Boltzmann equation in r2SCAN gives orthorhombic CdSbAs (Pna21, No. 33) (temperature: 300) a mean lattice thermal conductivity at 300 K by the Boltzmann equation in r2SCAN of 3.35 W/(m K), a lattice thermal conductivity in its worst direction at 300 K by the Boltzmann equation in r2SCAN of 3.13 W/(m K), a ratio of the best direction's lattice thermal conductivity to the worst's at 300 K by the Boltzmann equation in r2SCAN of 1.16, a mean width of the phonons, as a share of their frequency, at 300 K by the Boltzmann equation in r2SCAN of 1.78 % and a share of the lattice thermal conductivity that is tunnelling between modes at 300 K by the Boltzmann equation in r2SCAN of 1.79 %.

HSE06 predicts that monoclinic actinium oxide (C2/m, No. 12) has a computed band gap of 4.67 eV.

r2SCAN+rVV10 predicts that the (10-14) surface of rhombohedral ordered Sn0.4Ge0.6Te (R3m, No. 160) has a surface energy of 0.43 J/m².

r2SCAN predicts that hexagonal ordered Hf0.5Zr0.5B2 (P6/mmm, No. 191) has a density of 8.59 g/cm³, an energy above competing phases of -1 meV/atom, a cohesive energy of 7.20 eV/atom and a states at Fermi level of 0.09 per eV per atom.

r2SCAN predicts that cubic ZrAuAl (F-43m, No. 216) has a volume of 20.8 Å³ per atom.

r2SCAN+rVV10 predicts that orthorhombic K2MgTe2 (Cmc21, No. 36) has a magnetic moment of 0.00 μB per atom.

Boltzmann equation in r2SCAN+U gives infinite-layer SrFeO2 (temperature: 300, grain: 50) (remark: without scattering by spins) a mean lattice thermal conductivity at 300 K by the Boltzmann equation in r2SCAN+U of 7.31 W/(m K), a lattice thermal conductivity in its worst direction at 300 K by the Boltzmann equation in r2SCAN+U of 4.82 W/(m K), a ratio of the best direction's lattice thermal conductivity to the worst's at 300 K by the Boltzmann equation in r2SCAN+U of 1.77 and a mean lattice thermal conductivity in r2SCAN+U at 300 K in grains of 50 nm of 5.1 W/(m K).

r2SCAN+rVV10 predicts that tetragonal Pd2SiSe4 (I41/amd, No. 141) has a formation energy of -0.26 eV per atom.